Task: estimate the HISS result for C on O's site next to interstitial K in alpha-quartz SiO2 (P3221) (net spin 0 μB at charge +3 and 1 μB at charge +2) (remark: it has rearranged away from the named sites; the same atoms are lower as another defect; the pair isn't bound at some charges; an unsure charge correction; such values missed their lab check).
Answer: structural relaxation energy of the q = +3 state from the atomic positions of the q = +2 state 2.12 eV and structural relaxation energy of the q = +2 state from the atomic positions of the q = +3 state 2.42 eV

Task: estimate the HISS result for C$_{\mathrm{Si}}$-V$_{\mathrm{N}}$ in β-silicon nitride (P6$_{3}$/m, #176) (3-fold Si-coordinated N site, mean distance 1.73 Å, total magnetic moment 0 μB for q = +1 and 1 μB for q = 0) (remark: such values missed their lab check).
Answer: structural relaxation energy of the q = +1 state from the atomic positions of the q = 0 state 1.27 eV, S (q = +1, from the q = 0 geometry) 14, effective phonon energy ħΩ in charge state +1, along the +1/0 configuration coordinate 89 meV, structural relaxation energy of the q = 0 state from the atomic positions of the q = +1 state 0.95 eV, S (q = 0, from the q = +1 geometry) 11 and effective phonon energy ħΩ in charge state 0, along the +1/0 configuration coordinate 80 meV

Q: What does r²SCAN give for Al$_{\mathrm{Hf}}$-V$_{\mathrm{O}}$ in m-hafnium oxide (4-fold Hf-coordinated O site, mean distance 2.20 Å, total magnetic moment 0 μB for q = -1 and 1 μB for q = -2) (remark: the pair isn't bound at some charges; one charge would lose its carrier to a band; from an extrapolated curve; such values missed their lab check)?
A: The structural relaxation energy of the q = -2 state from the atomic positions of the q = -1 state is 0.60 eV and the S (q = -2, from the q = -1 geometry) is 15.

Q: What does HISS give for Hf on Ga's site in zinc-blende GaP (F-43m) (net spin 1 μB at charge 0 and 2 μB at charge -1) (remark: such values missed their lab check)?
A: The structural relaxation energy of the q = 0 state from the atomic positions of the q = -1 state is 0.07 eV, the S (q = 0, from the q = -1 geometry) is 2.8, the effective phonon energy ħΩ in charge state 0, along the 0/-1 configuration coordinate is 21 meV, the structural relaxation energy of the q = -1 state from the atomic positions of the q = 0 state is 0.07 eV, the S (q = -1, from the q = 0 geometry) is 2.8 and the effective phonon energy ħΩ in charge state -1, along the 0/-1 configuration coordinate is 21 meV.

Task: estimate the HSE result for vanadium substituting for Al in alpha-alumina (net spin moment: 0 μB for charge +2, 1 μB for charge +1) (remark: such values missed their lab check).
Answer: structural relaxation energy of the q = +2 state from the atomic positions of the q = +1 state 1.20 eV, S (q = +2, from the q = +1 geometry) 15, effective phonon energy ħΩ in charge state +2, along the +2/+1 configuration coordinate 70 meV, structural relaxation energy of the q = +1 state from the atomic positions of the q = +2 state 1.31 eV, S (q = +1, from the q = +2 geometry) 17 and effective phonon energy ħΩ in charge state +1, along the +2/+1 configuration coordinate 70 meV

Q: What does HSE give for C$_{\mathrm{i}}$ in monoclinic zirconia (P2$_{1}$/c, #14) (μ$_{tot}$(q = -3) = 1 μB, μ$_{tot}$(q = -4) = 0 μB, q = -3 in a metastable atomic configuration) (remark: one charge is never the lowest (negative U); the same atoms are lower as another defect; such values missed their lab check)?
A: The structural relaxation energy of the q = -3 state from the atomic positions of the q = -4 state is 1.29 eV, the S (q = -3, from the q = -4 geometry) is 53, the effective phonon energy ħΩ in charge state -3, along the -3/-4 configuration coordinate is 20 meV, the structural relaxation energy of the q = -4 state from the atomic positions of the q = -3 state is 1.34 eV, the S (q = -4, from the q = -3 geometry) is 49 and the effective phonon energy ħΩ in charge state -4, along the -3/-4 configuration coordinate is 23 meV.

Task: estimate the DD-r2SCAN result for Sc$_{\mathrm{Mg}}$ in magnesium oxide (net spin moment: 0 μB for charge +1, 1 μB for charge 0) (remark: such values missed their lab check).
Answer: structural relaxation energy of the q = +1 state from the atomic positions of the q = 0 state 1.37 eV, S (q = +1, from the q = 0 geometry) 17, effective phonon energy ħΩ in charge state +1, along the +1/0 configuration coordinate 78 meV, structural relaxation energy of the q = 0 state from the atomic positions of the q = +1 state 1.38 eV, S (q = 0, from the q = +1 geometry) 17 and effective phonon energy ħΩ in charge state 0, along the +1/0 configuration coordinate 77 meV

Q: What does r²SCAN give for Ti on Si's site next to interstitial H in 4H-SiC (P63mc) (on the quasi-cubic site of Si, net spin 0 μB at charge +1 and 1 μB at charge 0) (remark: one charge is never the lowest (negative U); such values missed their lab check)?
A: The structural relaxation energy of the q = +1 state from the atomic positions of the q = 0 state is 0.62 eV and the structural relaxation energy of the q = 0 state from the atomic positions of the q = +1 state is 0.52 eV.

Task: estimate the DD-r2SCAN result for As$_{\mathrm{Si}}$-Sb$_{\mathrm{Si}}$ in silicon (net spin moment: 0 μB for charge +2, 1 μB for charge +1) (remark: the pair isn't bound at some charges; such values missed their lab check).
Answer: structural relaxation energy of the q = +2 state from the atomic positions of the q = +1 state 0.11 eV, S (q = +2, from the q = +1 geometry) 4.4, effective phonon energy ħΩ in charge state +2, along the +2/+1 configuration coordinate 25 meV, structural relaxation energy of the q = +1 state from the atomic positions of the q = +2 state 0.06 eV, S (q = +1, from the q = +2 geometry) 3.3 and effective phonon energy ħΩ in charge state +1, along the +2/+1 configuration coordinate 18 meV

Task: estimate the r²SCAN result for Ta$_{\mathrm{Hf}}$-H$_{\mathrm{i}}$ in ordered Hf$_{0.5}$Zr$_{0.5}$O$_{2}$ (Pc, #7) (net spin moment: 0 μB for charge -2, 1 μB for charge -3) (remark: such values missed their lab check).
Answer: structural relaxation energy of the q = -2 state from the atomic positions of the q = -3 state 0.71 eV, S (q = -2, from the q = -3 geometry) 17, effective phonon energy ħΩ in charge state -2, along the -2/-3 configuration coordinate 31 meV and effective phonon energy ħΩ in charge state -3, along the -2/-3 configuration coordinate 29 meV

Q: What does HISS give for P$_{\mathrm{Al}}$ in aluminum nitride (net spin moment: 0 μB for charge +2, 1 μB for charge +1) (remark: one charge is never the lowest (negative U); such values missed their lab check)?
A: The structural relaxation energy of the q = +2 state from the atomic positions of the q = +1 state is 2.08 eV, the S (q = +2, from the q = +1 geometry) is 30, the effective phonon energy ħΩ in charge state +2, along the +2/+1 configuration coordinate is 67 meV, the effective phonon energy ħΩ in charge state +1, along the +2/+1 configuration coordinate is 62 meV and the photoluminescence linewidth at 0 K for recombination of a valence-band hole with the defect in charge state +1 is 0.89 eV.

Task: estimate the HSE result for Cu$_{\mathrm{Al}}$ in rhombohedral lanthanum aluminate (R$\bar{3}$c, #167) (net spin moment: 2 μB for charge 0, 1 μB for charge -1) (remark: such values missed their lab check).
Answer: structural relaxation energy of the q = 0 state from the atomic positions of the q = -1 state 1.01 eV, S (q = 0, from the q = -1 geometry) 23, effective phonon energy ħΩ in charge state 0, along the 0/-1 configuration coordinate 36 meV, structural relaxation energy of the q = -1 state from the atomic positions of the q = 0 state 1.09 eV, S (q = -1, from the q = 0 geometry) 25 and effective phonon energy ħΩ in charge state -1, along the 0/-1 configuration coordinate 37 meV

Task: estimate the r²SCAN result for P$_{\mathrm{N}}$-V$_{\mathrm{N}}$ in gallium nitride (μ$_{tot}$(q = +1) = 0 μB, μ$_{tot}$(q = 0) = 1 μB, q = +1 in a metastable atomic configuration) (remark: such values missed their lab check).
Answer: structural relaxation energy of the q = +1 state from the atomic positions of the q = 0 state 0.71 eV, S (q = +1, from the q = 0 geometry) 26, effective phonon energy ħΩ in charge state +1, along the +1/0 configuration coordinate 23 meV, structural relaxation energy of the q = 0 state from the atomic positions of the q = +1 state 0.66 eV, S (q = 0, from the q = +1 geometry) 23 and effective phonon energy ħΩ in charge state 0, along the +1/0 configuration coordinate 24 meV

Task: estimate the DD-r2SCAN result for vanadium (V, which isn't a vacancy) on Ti's site in anatase TiO2 (I41/amd) (net spin 1 μB at charge +2 and 0 μB at charge +1) (remark: the same atoms are lower as another defect; from an extrapolated curve; such values missed their lab check).
Answer: structural relaxation energy of the q = +2 state from the atomic positions of the q = +1 state 1.22 eV and S (q = +2, from the q = +1 geometry) 28

Task: estimate the DD-r2SCAN result for Re$_{\mathrm{W}}$ in 2H-tungsten diselenide (net spin moment: 0 μB for charge +1, 1 μB for charge 0) (remark: from an extrapolated curve; such values missed their lab check).
Answer: structural relaxation energy of the q = 0 state from the atomic positions of the q = +1 state 0.18 eV and S (q = 0, from the q = +1 geometry) 13

Task: estimate the DD-r2SCAN result for N$_{\mathrm{O}}$-Zn$_{\mathrm{Ga}}$ in IGZO (P2/m, #10) (cation-ordered model, O sublattice site surrounded by 1 Ga + 3 In at 2.15 Å on average, spin moment 1 μB at charge +3 and 2 μB at charge +2, higher-energy local minimum at charge +2) (remark: it has rearranged away from the named sites; an unsure charge correction; such values missed their lab check).
Answer: structural relaxation energy of the q = +3 state from the atomic positions of the q = +2 state 1.17 eV, S (q = +3, from the q = +2 geometry) 47, effective phonon energy ħΩ in charge state +3, along the +3/+2 configuration coordinate 21 meV, effective phonon energy ħΩ in charge state +2, along the +3/+2 configuration coordinate 20 meV and photoluminescence linewidth at 0 K for recombination of a valence-band hole with the defect in charge state +2 0.46 eV

Task: estimate the HSE result for Ta$_{\mathrm{Ge}}$ in germanium (remark: an unsure finite-size correction; unreliable, as a larger cell changes the relaxation energy greatly; this method missed its lab check on levels).
Answer: relaxation energy for electron capture in charge state 0 0.09 eV and average phonon energy for electron capture in charge state 0 22 meV

Task: estimate the HISS result for Ge$_{\mathrm{C}}$-H$_{\mathrm{i}}$ in carbon (Fd$\bar{3}$m, #227) (net spin moment: 0 μB for charge +1, 1 μB for charge 0) (remark: it has rearranged away from the named sites; the pair isn't bound at some charges; such values missed their lab check).
Answer: structural relaxation energy of the q = +1 state from the atomic positions of the q = 0 state 0.21 eV, S (q = +1, from the q = 0 geometry) 3.2, effective phonon energy ħΩ in charge state +1, along the +1/0 configuration coordinate 64 meV, structural relaxation energy of the q = 0 state from the atomic positions of the q = +1 state 0.68 eV, S (q = 0, from the q = +1 geometry) 6.6 and effective phonon energy ħΩ in charge state 0, along the +1/0 configuration coordinate 104 meV

Q: What does HSE give for Fe$_{\mathrm{La}}$ in hexagonal lanthanum oxide (net spin moment: 6 μB for charge +1, 5 μB for charge 0) (remark: from an extrapolated curve; such values missed their lab check)?
A: The structural relaxation energy of the q = +1 state from the atomic positions of the q = 0 state is 0.98 eV and the S (q = +1, from the q = 0 geometry) is 36.

Task: estimate the HSE result for H$_{\mathrm{i}}$ in wurtzite beryllium oxide (P6$_{3}$mc, #186) (net spin moment: 1 μB for charge 0, 0 μB for charge -1) (remark: one charge is never the lowest (negative U); such values missed their lab check).
Answer: structural relaxation energy of the q = 0 state from the atomic positions of the q = -1 state 2.42 eV, S (q = 0, from the q = -1 geometry) 25, effective phonon energy ħΩ in charge state 0, along the 0/-1 configuration coordinate 92 meV, structural relaxation energy of the q = -1 state from the atomic positions of the q = 0 state 2.51 eV, S (q = -1, from the q = 0 geometry) 25 and effective phonon energy ħΩ in charge state -1, along the 0/-1 configuration coordinate 98 meV